DFT results

At the DFT (r2SCAN) level, ordered LaGa0.5Al0.5Si2 (Amm2, #38) shows an average volume per atom of 20 A^3/atom.
At the DFT (r2SCAN) level, neutral Va_Si in MnCo2Si (P4/mmm, #123) (32-atom supercell, referenced to the pure elements) shows a ΔE_f of 4.1 eV.
According to r2SCAN+D4, neutral Va_In (site 4 of 6) in ordered In0.75Ga0.125Al0.125N (Pm, #6) (32-atom supercell) has a total spin magnetic moment of the cell of 3 μ_B and a max. atomic spin moment m_s of 0.691 μ_B.
According to EV93, the (100) surface of ZnSb2 (P43212) (8.9 Å film) has a calculated minimum direct band gap of 1.051 eV.
At the SevenNet-0 (machine-learned potential) level, neutral Mg_Sn (site 1 of 2) in CsRbMgSn (Amm2, #38) (32-atom supercell, referenced to the pure elements) shows a ΔE_f of 1.5 eV.
According to r2SCAN+D3(BJ), SnPt4S7Se3 (P3m1) has a calculated HOMO-LUMO energy gap ΔE_HL of 0.128 eV.
According to WC, a (0 0 1)-oriented PdNi4S8 surface (F-43m, #216) (9.4 Å thick film) (remark: doubtful: it includes the strain energy of another functional's geometry) has a specific surface energy of 0.5 J/m².
At the DFT (r2SCAN) level, a (0 1 0)-oriented Ti6O surface (Cmmm, #65) (8.1 Å thick film) shows a specific surface energy of 2.7 J/m².
At the OFR2 level, neutral Al_i in ordered Ga0.8Al0.2As0.6Sb0.4 (Cm, #8) (30-atom supercell) shows a calculated HOMO-LUMO energy gap ΔE_HL of 0.000 eV.
According to DFT (PBEsol), Sr2RuCuO6 (I4/m) (remark: without LO-TO splitting) has an ω_max(Γ) of 621 cm^-1.
At the hybrid DFT (HSE06) level, a (0 1 0)-oriented FeAuSb4 surface (P21/c, #14) (6.4 Å thick film) (remark: doubtful) shows an electron work function of 4.7 eV.
According to DFT (PBEsol), W_Zn (site 2 of 2) in α-Zn3V2O8 (1 out of 6) has a total spin magnetic moment of the cell of 1.994 μ_B and a max. atomic spin moment m_s of 0.581 μ_B.
According to hybrid DFT (HSE06), a neutral C interstitial in Mg4YCu2 (R-3m) (28-atom cell, from the pure elements) (remark: doubtful: it includes the strain energy of another functional's geometry) has a ΔE_f of 1.2 eV.
According to hybrid DFT (HSE06), Cd_Al in ordered ZrIn0.5Al0.5 (P4/mmm, #123) (1 out of 8) has a DOS within ~0.4 eV of E_F of 0.524 states/eV per atom.
At the PET-MAD-S 1.6 (machine-learned potential) level, Ti4AlSiN2 (P-6m2, #187) shows a ΔE_f of -1.3 eV atom⁻¹.
According to DFT (r2SCAN), a (1 0 1)-oriented Y3PdCu2 surface (P4/mmm, #123) (9.8 Å thick film) has an electron work function of 3.5 eV.